Calculated properties

LDA gives Ge2 O6 Ti1 (space group C222, #21) a D_calc of 3.075 g/cm^3, a mean nearest-neighbour (NN) spacing of 1.736 Å, a cell parameter a of 5.371 Å, a cell length b of 9.662 Å, a length of lattice vector c of 6.018 Å and a mean distance d_avg of the 4 nearest atoms from the Ti site of 1.787 Å.
SevenNet-l3i5 (machine-learned potential) gives Al1 C3 Si1 Zr5 (space group R3m, #160) (remark: without LO-TO splitting) a highest phonon wavenumber at q = 0 (without LO–TO splitting) of 596 cm-1.
HSE06 gives a nanosheet of Ge1 S1 Sb2 Te3 (remark: doubtful) an ionization energy of 4.55 eV.
LDA gives ordered Sn0.5Si0.5O2 (space group C2/m, #12) (+1% biaxial strain in the (100) plane) a conduction-band effective mass of 0.54 mₑ.
PBE gives zinc-blende SnC a formation energy from the elements of 0.74 eV per atom.
HSEsol gives HfZrSn2O8 (space group Pm) a calculated VBM–CBM gap of 4.32 eV.
r²SCAN gives the barium calcium titanium oxide BaCaTi2O6 (space group P4/mmm, #123) (+1.6% uniaxial strain along [110], other dimensions held) a strain energy of 2.968 meV per atom and a uniaxial tensile stress (negative in compression) of 5.328 GPa.
MACE-MPA-0 (machine-learned potential) gives Zr2CN (space group C2/m) (-2.4% uniaxial strain along [010]) a strain energy of 9.101 meV per atom and a uniaxial tensile stress (negative in compression) of -9.507 GPa.